Simulation summary

Formula	Case	Method	Remark	Quadrupole coupling C_Q of ¹⁷O [MHz]
a-In–Ga–Zn–O with cation ratio In:Ga:Zn = 1:1:2	O atom (bonded to 1 Ga and 2 Zn; 3.30 Å from the defect) at an O vacancy with one H 3.4 Å away (charge -1; as H on metal; the missing O was bonded to 1 Ga and 3 Zn; the metals nearest to the vacant site are Zn at 1.5 Å, Ga at 1.6 Å, Zn at 2.8 Å, Zn at 3.3 Å and Zn at 3.4 Å)	HSE06 on r2SCAN geometries	such values missed their lab check; a learned potential made the glass; metals trap two of the electrons, and in HSE06 such forms are almost never as stable as charge +1	5.37
a-GaZnO (Ga:Zn = 1:5)	O atom (bonded to 4 Zn; 2.63 Å from the defect) at an O vacancy holding one H (charge -1; as H on metal; the missing O was bonded to 4 Zn; nearest metals Zn at 1.6 Å, Zn at 1.8 Å, Zn at 2.1 Å, Zn at 2.3 Å and Zn at 3.1 Å)	HSE06 on r2SCAN geometries	such values missed their lab check; a learned potential made the glass; it may ionize in a larger cell; metals trap two of the electrons, and in HSE06 such forms are almost never as stable as charge +1	2.54